According to GGA-PBE, neutral interstitial Li in Al$_2$Ga$_3$InN$_6$ (P3m1) (36-site supercell, all Δμ = 0 relative to the elemental phases) (remark: doubtful: it includes the strain energy of another functional's geometry) has a formation energy E$_f$ of 1.89 eV.
According to rSCAN, the (110) surface of hawleyite (CdS) (6.3 Å thick layer) has an EA of 4.12 eV. Experiment gives CdS (P63mc) an electron affinity of 4.5 eV.